Within r2SCAN+rVV10, the reaction [C4H12NSi]* + Ru(dmbd)(CO)3 → [C4H12NSi]Ru(dmbd)(CO)2* + CO (Ru(dmbd)(CO)3 = tricarbonyl(2,3-dimethylbutadiene)ruthenium) at a full inhibitor layer of bis(dimethylamino)dimethylsilane (bound by SiMe2(NMe2)2 + H* → SiC4H12N* + C2H7N; 2.1 per nm²) on amorphous SiO₂ with 4.1 OH per 100 Å² of surface (1.45 nm² cell) (remark: an unconfirmed saddle; one patch of a glass that a learned potential made; the slab has a lower form) is found to have a Bader charge of the reacting N atom at the transition state of -1.46 e, a Bader charge of the reacting Ru atom at the transition state of 0.86 e and a Bader charge of the reacting C atom at the transition state of 1.05 e.
F₂ adsorption on fluorinated monoclinic HfO₂(001), bridging F coverage 7.6 nm⁻² (coverage 0.95 per nm², intact) was studied in r2SCAN+rVV10 (remark: one of several forms of this termination; the surface is metastable, as it has a lower form; at best metastable, as a reacted form is lower in r2SCAN+rVV10), where its deformation energy of the surface equals 0.02 eV, its deformation energy of the adsorbate equals 0.00 eV, its interaction energy of the deformed adsorbate and surface equals -0.34 eV, its nonlocal dispersion term of the adsorption energy equals -0.14 eV, its zero-point energy change on adsorption equals 0.03 eV and its highest harmonic wavenumber of the adsorbate equals 996 cm-1.
heavily doped Si (Fd-3m) with Te substituting for 0.463% of the host atoms (2.3×10²⁰ cm⁻³) (periodic array of neutral dopants, at the undoped r2SCAN lattice, no spin-orbit coupling) was studied in r²SCAN (remark: not checked against measurements; its carriers are neither clearly free nor bound), where its shift of the valence band edge on doping (aligned at the host's cores) equals -0.024 eV, its spectral weight kept by the valence band edge equals 99 %, its share of the valence band edge on Te equals 0.6 %, its shift of the conduction band edge on doping (aligned at the host's cores) equals -0.072 eV, its spectral weight kept by the conduction band edge equals 89 % and its share of the conduction band edge on Te equals 4.6 %.
Within r2SCAN+rVV10 + spin-orbit coupling, a vacancy of W beside an adatom of H in free-standing monolayer 2H-WSe2 (remark: such values missed their lab check) is found to have a transition level above valence band (-1/-2) of 1.64 eV, a transition level below conduction band (-1/-2) of -0.23 eV and a transition level relative to the vacuum level (-1/-2) of -3.45 eV.
Within LAK on r2SCAN geometries, a Zn atom (bonded to 4 O; 3.91 Å from the defect) at an O vacancy holding two H (charge +2; as one H on metal and a hydroxyl; the missing O was bonded to 2 In and 2 Ga; nearest metals Ga at 1.8 Å, Ga at 2.2 Å, In at 2.4 Å, In at 2.5 Å and Zn at 3.5 Å) in amorphous 4:2:3 indium-gallium-zinc oxide (remark: such values missed their lab check; a learned potential made the glass) is found to have a quadrupole coupling C_Q of ⁶⁷Zn of 6.2 MHz.
The reaction triazole → C2H2N3* + H* (by C-H scission; triazole = 1,2,4-triazole) on bare Cu(111) (0.88 nm² cell) was studied in RPBE//r2SCAN+rVV10 (remark: r2SCAN+rVV10 missed its lab check on barriers), where its activation barrier (from the adsorbed state) equals 1.45 eV and its transition-state energy (relative to the separated reactants) equals 1.40 eV.
A Mo atom (bonded to 2 O at 2.15 to 2.35 Å and 6 Mo at 2.65 to 3.08 Å; in the electrode's outer plane) in a stack of monoclinic HfO2(010) between Mo(110) electrodes was studied in LAK ΔSCF on r2SCAN geometries (remark: atoms' shifts narrowly missed their lab check; one small model of the interface), where its core-level Mo 3d5/2 binding energy (from the Fermi level, calibrated to one measured line) equals 228.09 eV and its core-level Mo 3d binding-energy shift (relative to the mean line inside the electrode) equals -0.09 eV.
gaseous Si(iBu)F3 (name: trifluoro(isobutyl)silane) was studied in ωB97M-V without VV10//ωB97X-D3(BJ), where its dipole moment equals 2.66 D.
Within r²SCAN, a Ga atom (bonded to 4 O; 3.86 Å from the defect) at interstitial H (charge -1; as a hydroxyl; nearest metals Ga at 2.4 Å, Zn at 2.5 Å, Zn at 2.5 Å, In at 2.6 Å and In at 3.1 Å) in amorphous InGaZnO4 of low density (5.24 g/cm³) (remark: such values missed their lab check; a learned potential made the glass; metals trap two of the electrons, and in HSE06 such forms are almost never as stable as charge +1; includes a lasting rearrangement of the glass) is found to have a quadrupole coupling C_Q of ⁷¹Ga of 15.0 MHz and a field-gradient asymmetry η of 0.66.
Within PBE0-D3(BJ)/SMD//B3LYP-D4, the aq. reaction forming H₃PO₄ plus SiF₃(OH) from H₂O plus SiF₃(OP(O)(OH)₂) (undissociated molecules at 1 mol/L in pure water, no explicit solvent) (remark: checked against only a few measurements) is found to have a Gibbs energy of reaction at 25 °C of -24.0 kJ/mol.
the transition state for gas-phase ligand exchange between MoO₂Br₂ and Si₂H₆ to give MoH(O)₂Br and SiH₃SiH₂Br (singlet path) was studied in ωB97X-D3(BJ), where its Si-Br distance (forming bond) equals 2.52 Å and its Si-Br Mayer bond order (forming bond) equals 0.58.
An In atom (bonded to 6 O; 3.34 Å from the defect) at an O vacancy holding two H (charge 0; as two H on metals; the missing O was bonded to 4 In; nearest metals In at 2.3 Å, In at 2.6 Å, In at 2.6 Å, In at 2.8 Å and Zn at 3.0 Å) in a-In-Zn-O (cation ratio In:Zn = 1:2) was studied in r²SCAN (remark: not checked against measurements; a learned potential made the glass; with the core hole its sign may differ), where its initial-state In 1s binding-energy shift (relative to its element's mean in the defect-free film) equals -0.01 eV and its initial-state In 1s binding-energy shift (relative to the same atom without the defect) equals -0.04 eV.